Computed values

formula & space group & method & remark & highest zone-center phonon [cm-1] \\
\hline
B2O3 & Cc & r2SCAN+rVV10 & without LO-TO splitting & 1560 \\
ordered AgHg0.5Zn0.5F2 & I-42m, No. 121 & r2SCAN & without LO-TO splitting & 462 \\
ZnGa2S4 & P-42m & r2SCAN & without LO-TO splitting & 354 \\